Simulation summary

r2SCAN with HSE06 band edges gives a chromium interstitial defect in monoclinic hafnium oxide (under the most favorable growth conditions for the defect) a formation energy with Fermi level at valence band top (charge 0) of 4.40 eV, a formation energy with Fermi level at valence band top (charge -1) of 9.55 eV and a formation energy with Fermi level at valence band top (charge -2) of 14.97 eV.
r2SCAN with HSE06 band edges predicts that C on O's site in Ca3TeO6 in P21/c (site 4e at 0.26 0.73 0.43) has a unpaired electrons (charge +4) of 0.00, a unpaired electrons (charge +2) of 0.00, a unpaired electrons (charge 0) of 0.00, a unpaired electrons (charge -1) of 1 and a unpaired electrons (charge -2) of 0.00.
r²SCAN predicts that a (001)-oriented Zr<sub>2</sub>Cr<sub>3</sub>Mn surface in C2/m, no. 12 (Zr-terminated, with Mn beneath and, on the other side, terminated by 3 Cr, with Zr beneath) has a mean surface energy of 2.06 J/m² and a mean tensile surface stress averaged over directions of 0.1 N/m.
r2SCAN with HSE06 band edges predicts that silicon on the boron site in Sr<sub>6</sub>YAl(BO<sub>3</sub>)<sub>6</sub> in R-3, no. 148 has an emission width at 300 K (hole capture at charge -1) of 0.88 eV.
r²SCAN predicts that Ba2Bi2O7 in Imma has a volume of 16.4 Å³/atom.
RPA+ on HSE06's orbitals predicts that migration of the sodium interstitial in monoclinic zirconia (singly positive) (remark: this method missed its lab check) has a migration barrier (within the (-1 0 2) plane) of 2.58 eV.
r2SCAN+rVV10 gives a (4-3-11)-oriented Sc<sub>7</sub>CBr<sub>12</sub> surface in R3, no. 146 (terminated by Br (out of ScBr), with Br, ScBr (out of Sc<sub>2</sub>Br), Br (out of ScBr), Sc (out of Sc<sub>2</sub>Br), Br, Br, ScBr, C, Br, Sc (out of ScBr) and Br beneath and, on the other side, terminated by Br (out of ScBr), with Br, ScBr (out of Sc<sub>2</sub>Br), Br, Sc (out of ScBr), Sc (out of Sc<sub>2</sub>Br), Br, Br, ScBr, C, Br, Sc (out of ScBr) and Br beneath) a mean surface energy of 0.40 J/m² and a mean tensile surface stress averaged over directions of -0.1 N/m.
r2SCAN+rVV10 with HSE06 band edges predicts that a hydrogen interstitial defect in Ba<sub>2</sub>AgSb in Fm-3m, no. 225 has a zero phonon line (hole capture at charge -1) of 0.25 eV, a relaxation energy (hole capture at charge -1) of 0.11 eV, a mean phonon energy (hole capture at charge -1) of 17 meV, a lower bound on the Huang Rhys factor (hole capture at charge -1) of 6.4 and a classical barrier to nonradiative capture (hole capture at charge -1) of 0.04 eV.